{"compound": "gas-phase electron-impact dissociative ionization TiOI₂ + e⁻ → I⁺ + TiOI + 2e⁻", "method": "PBE0-D3(BJ)//ωB97X-D3(BJ)", "remark": "not checked against measurements; includes a large, rough spin-orbit shift", "thermochemical threshold at 0 K [eV]": 13.35}
{"compound": "the gas-phase ion-pair formation e⁻ + Ni(CO)(PMe3) → Ni(PMe3)⁻ (as loosely held pieces) + CO⁺ + e⁻", "method": "ωB97M-V//ωB97X-D3(BJ)", "remark": "not checked against measurements; the double hybrid and the other functionals disagree", "thermochemical threshold at 0 K [eV]": 15.99}
{"compound": "electron-impact dissociative attachment of ZrCl₃I gas forming ZrCl₃ and I⁻", "method": "r2SCAN-D4//ωB97X-D3(BJ)", "remark": "not checked against measurements", "thermochemical threshold at 0 K [eV]": 0.44}
{"compound": "gas-phase dissociative electron attachment e⁻ + SiF3(OMe) → SiF3 + OCH3⁻", "method": "B2GP-PLYP-D3(BJ)//ωB97X-D3(BJ)", "remark": "not checked against measurements", "thermochemical threshold at 0 K [eV]": 3.87}
{"compound": "gas-phase dissociative ionization e⁻ + TaCl(OEt) → TaCl⁺ + OEt + 2 e⁻", "method": "ωB97M-V//ωB97X-D3(BJ)", "remark": "not checked against measurements; a ground state's spin is unsure; spin-contaminated; a structure keeps a stray imaginary mode", "thermochemical threshold at 0 K [eV]": 12.97}
{"compound": "dissociative ionization of gas-phase YOF by electron impact to give YO⁺ + F + 2e⁻", "method": "ωB97M-V//ωB97X-D3(BJ)", "remark": "not checked against measurements", "thermochemical threshold at 0 K [eV]": 11.99}
{"compound": "gas-phase dissociative ionization e⁻ + NMe3 → CH2NMe2 + H⁺ + 2 e⁻", "system": "parent molecule: trimethylamine", "method": "PBE0-D3(BJ)//ωB97X-D3(BJ)", "thermochemical threshold at 0 K [eV]": 17.36}
{"compound": "gas-phase dissociative electron attachment e⁻ + SiMe2I2 → SiMe2I + I⁻", "method": "CCSD(T)//ωB97X-D3(BJ)", "remark": "not checked against measurements", "thermochemical threshold at 0 K [eV]": 0.30}